Computed values

Task: estimate the HSE06 + spin-orbit coupling result for the GaP1−xSbx (x = 0.6875)/In0.125Al0.875As0.0625P0.9375 interface on a (110) In0.082Ga0.918As substrate.
Answer: electron barrier from the first layer into the second -0.0551 eV, hole barrier from the first layer into the second 1.56 eV, calculated first layer's gap 0.518 eV and calculated second layer's gap 2.03 eV

Task: estimate the a dielectric-dependent hybrid + spin-orbit coupling result for β-Al0.5In0.25Ga1.25O3/β-Al0.75Ga1.25O3 on β-Ga2O3(010).
Answer: electron barrier from the first layer into the second 0.542 eV, calculated first layer's gap 5.17 eV and calculated second layer's gap 5.78 eV

Q: What does HSE06 + spin-orbit coupling give for Al0.0625Ga0.9375As0.4375Sb0.5625/In0.75Al0.25As on In0.75Al0.25As(001)?
A: The electron barrier from the first layer into the second is -0.296 eV, the hole barrier from the first layer into the second is 0.527 eV, the calculated first layer's gap is 0.620 eV and the calculated second layer's gap is 0.851 eV.

Task: estimate the HSE06 + spin-orbit coupling result for InAs0.9375Sb0.0625/AlAs0.375Sb0.625 on GaSb(001).
Answer: electron barrier from the first layer into the second 1.13 eV, hole barrier from the first layer into the second -0.00695 eV, calculated first layer's gap 0.208 eV and calculated second layer's gap 1.33 eV

Task: estimate the HSE06 + spin-orbit coupling result for the InxGa1−xAs (x = 0.375)/In0.8125Ga0.1875As0.0625P0.9375 interface on a (001) In0.25Ga0.75As substrate.
Answer: electron barrier from the first layer into the second 0.274 eV, hole barrier from the first layer into the second 0.427 eV, calculated first layer's gap 0.770 eV and calculated second layer's gap 1.47 eV

Q: What does HSE06 + spin-orbit coupling give for the InxGa1−xAs (x = 0.5625)/AlAs1−xSbx (x = 0.4375) interface on a (001) InP substrate?
A: The electron barrier from the first layer into the second is 0.845 eV, the hole barrier from the first layer into the second is 0.106 eV, the calculated first layer's gap is 0.601 eV and the calculated second layer's gap is 1.55 eV.

Q: What does HSE06 + spin-orbit coupling give for the GaAs1−xSbx (x = 0.5)/AlAs interface on a (001) In0.48Ga0.52As substrate?
A: The electron barrier from the first layer into the second is 0.0632 eV, the hole barrier from the first layer into the second is 0.851 eV, the calculated first layer's gap is 0.764 eV and the calculated second layer's gap is 1.68 eV.

Task: estimate the HSE06 + spin-orbit coupling result for the InxGa1−xAs (x = 0.375)/InxAl1−xAs (x = 0.25) interface on a (001) In0.375Ga0.625As substrate.
Answer: electron barrier from the first layer into the second 0.743 eV, hole barrier from the first layer into the second 0.379 eV, calculated first layer's gap 0.743 eV and calculated second layer's gap 1.86 eV

Q: What does HSE06 + spin-orbit coupling give for the In0.25Ga0.75As0.6875Sb0.3125/In0.25Ga0.75As0.4375Sb0.5625 interface on a (001) InP substrate?
A: The electron barrier from the first layer into the second is 0.148 eV, the hole barrier from the first layer into the second is -0.251 eV, the calculated first layer's gap is 0.550 eV and the calculated second layer's gap is 0.447 eV.

Task: estimate the HSE06 + spin-orbit coupling result for In0.5625Al0.0625Ga0.375As/AlAs0.75Sb0.25 on InP(001).
Answer: electron barrier from the first layer into the second 0.678 eV, hole barrier from the first layer into the second 0.130 eV, calculated first layer's gap 0.691 eV and calculated second layer's gap 1.50 eV

Q: What does HSE06 + spin-orbit coupling give for the GaAs1−xSbx (x = 0.4375)/GaAs interface on a (001) GaAs substrate?
A: The electron barrier from the first layer into the second is -0.151 eV, the hole barrier from the first layer into the second is 0.590 eV, the calculated first layer's gap is 0.866 eV and the calculated second layer's gap is 1.30 eV.

Q: What does a dielectric-dependent hybrid + spin-orbit coupling give for the PbTiO3/CaHfxSn1−xO3 (x = 0.5) interface on a (001) NdScO3 substrate (remark: this method failed a lab check: barrier for electrons)?
A: The electron barrier from the first layer into the second is 2.60 eV.

Q: What does HSE06 + spin-orbit coupling give for the InxGa1−xAs (x = 0.5)/In0.625Ga0.375As0.625Sb0.375 interface on a (001) InP substrate?
A: The electron barrier from the first layer into the second is 0.115 eV, the hole barrier from the first layer into the second is -0.476 eV, the calculated first layer's gap is 0.652 eV and the calculated second layer's gap is 0.291 eV.

Q: What does a dielectric-dependent hybrid + spin-orbit coupling give for KNbO3/La0.5Bi0.5LuO3 on PbSnO3(001) (remark: this method failed a lab check: barrier for electrons)?
A: The electron barrier from the first layer into the second is 1.78 eV.

Task: estimate the HSE06 + spin-orbit coupling result for In0.3125Ga0.6875As0.75Sb0.25/In0.375Al0.375Ga0.25As on InP(001).
Answer: electron barrier from the first layer into the second 0.255 eV, hole barrier from the first layer into the second 0.421 eV, calculated first layer's gap 0.495 eV and calculated second layer's gap 1.17 eV

Q: What does HSE06 + spin-orbit coupling give for the ZnS1−xTex (x = 0.3125)/ZnS1−xSex (x = 0.6875) interface on a (001) ZnS0.5625Se0.4375 substrate?
A: The electron barrier from the first layer into the second is -0.0304 eV, the hole barrier from the first layer into the second is 0.604 eV, the calculated first layer's gap is 1.99 eV and the calculated second layer's gap is 2.56 eV.

Task: estimate the HSE06 + spin-orbit coupling result for the InxGa1−xAs (x = 0.625)/In0.4375Al0.3125Ga0.25As interface on a (001) InP substrate.
Answer: electron barrier from the first layer into the second 0.386 eV, hole barrier from the first layer into the second 0.172 eV, calculated first layer's gap 0.536 eV and calculated second layer's gap 1.09 eV

Task: estimate the HSE06 + spin-orbit coupling result for the AlAs1−xSbx (x = 0.6875)/InxAl1−xAs (x = 0.0625) interface on a (001) In0.55Ga0.45As substrate.
Answer: electron barrier from the first layer into the second -0.252 eV, hole barrier from the first layer into the second 0.571 eV, calculated first layer's gap 1.33 eV and calculated second layer's gap 1.65 eV

Task: estimate the HSE06 + spin-orbit coupling result for the Si1−xSnx (x = 0.0625)/Ge1−xSnx (x = 0.125) interface on a (001) Si0.59375Ge0.40625 substrate.
Answer: electron barrier from the first layer into the second 0.369 eV, hole barrier from the first layer into the second -1.01 eV and calculated first layer's gap 0.910 eV

Q: What does HSE06 + spin-orbit coupling give for ZnTe/MgSe on Zn0.86Cd0.14Te(001)?
A: The electron barrier from the first layer into the second is -0.196 eV, the hole barrier from the first layer into the second is 1.60 eV, the calculated first layer's gap is 1.91 eV and the calculated second layer's gap is 3.32 eV.

Task: estimate the HSE06 + spin-orbit coupling result for the InxGa1−xAs (x = 0.5625)/InxAl1−xAs (x = 0.375) interface on a (001) InP substrate.
Answer: electron barrier from the first layer into the second 0.709 eV, hole barrier from the first layer into the second 0.301 eV, calculated first layer's gap 0.601 eV and calculated second layer's gap 1.61 eV

Task: estimate the HSE06 + spin-orbit coupling result for the InxGa1−xAs (x = 0.8125)/In0.125Al0.875As0.4375Sb0.5625 interface on a (001) In0.75Al0.25As substrate.
Answer: electron barrier from the first layer into the second 1.14 eV, hole barrier from the first layer into the second -0.0396 eV, calculated first layer's gap 0.406 eV and calculated second layer's gap 1.51 eV

Task: estimate the HSE06 + spin-orbit coupling result for the InAs1−xPx (x = 0.5625)/InxGa1−xP (x = 0.625) interface on a (001) InP substrate.
Answer: electron barrier from the first layer into the second 0.306 eV, hole barrier from the first layer into the second 0.131 eV, calculated first layer's gap 0.896 eV and calculated second layer's gap 1.33 eV

Q: What does a dielectric-dependent hybrid + spin-orbit coupling give for Sr0.5Pb0.5Ti0.25Ge0.75O3/SrHf0.25Ti0.75O3 on SrHf0.25Ti0.75O3(001) (remark: this method failed a lab check: barrier for electrons)?
A: The electron barrier from the first layer into the second is -0.0747 eV.